Simulation summary

[LDA] CSiO4 in I41md: calculated Eg (direct) = 5.024 eV
[HSE06@PBE] ordered Mg₀.₅Cd₀.₅S in P3m1, +4.5% uniaxial strain along [11-20], other dimensions held: calculated Eg (direct) = 2.648 eV
[HSE06@PBE] Ca2MgH4Bi2O10 in P-1: calculated Eg (direct) = 3.142 eV
[HSE06@PBE] Ca₂F₃Cl in R3m: calculated Eg (direct) = 7.533 eV
[PBEsol+U] MgZnSSe in P3m1, +3% biaxial strain in the (0001) plane: calculated Eg (direct) = 1.582 eV
[PBE0] CdHg2ZnS4 in Amm2: calculated Eg (direct) = 2.083 eV
[HSE06@PBE] Tl₆NbAsSe₈ in P-43m, -3% biaxial strain in the (001) plane, other dimensions held: calculated Eg (direct) = 1.458 eV
[GFN1-xTB (tight binding)] zirconium disulfide in P2₁/c, +0.75% uniaxial strain along [001]: calculated Eg (direct) = 0.748 eV